First-principles data

Q: What does r2SCAN+U give for Ba3FeSbO7 in I4mm (at 300 K)?
A: The κph is 5.2 W/m·K, the lattice thermal conductivity κl in the absence of isotopic disorder is 5.2 W/m·K, the lattice thermal conductivity at a grain size of 100 nm is 3.5 W/m·K, the lattice component of thermal diffusivity is 2.3 mm²/s, the CV/V is 2.29 MJ/(m³ K) and the heat-capacity-weighted anharmonic phonon linewidth as a percentage of frequency is 2.5.

Q: What does r2SCAN+U give for FeGaRuO6 in P-31c?
A: The atomic volume is 10.2 Å^3/atom.